| Formula | Case | Method | Remark | Transition level above valence band of amorphous InGaZn4O7 (+2/-2) [eV] | Transition level below conduction band of amorphous InGaZn4O7 (+2/-2) [eV] | Transition level above valence band of amorphous HfO2 (+2/-2) [eV] | Transition level below conduction band of amorphous HfO2 (+2/-2) [eV] |
|---|---|---|---|---|---|---|---|
| substitutional zinc (Zn_Hf) near the interface in an amorphous HfO2-on-InGaZn4O7 stack, both layers amorphous | 2.5 Å from interface 1 in a-HfO2, coordinated by 7 O | HSE06 | one site in one model; involves a charge at which the stack's own anions bond to each other; not converged with the cell's size; this method missed its lab check | 1.75 | 0.73 | 1.52 | 4.03 |